Simulation summary

Crystal & System & Method & Remark & Harmonic wavenumber [cm⁻¹] \\
\hline
alpha-cristobalite SiO2 (101) surface carrying 4.9 × 10¹⁴ single silanols/cm² & band of the bend of OH bonded to Si (mixed with the Si-O stretch of OH bonded to Hf and Si; motion of the slab's own bonds; one mode per cell) at the reacting site after the step O-Hf(OMe)3* + H2S → O-Hf(OMe)2(SH)* + MeOH (earlier: Hf(OMe)4 monomer binds at O-H and loses OMe as MeOH), 1.6 nm² cell & DFT-PBEsol & such values missed their lab check in r2SCAN+rVV10; the product may have lower forms; less sure, as it couples to atoms that were held & 843 \\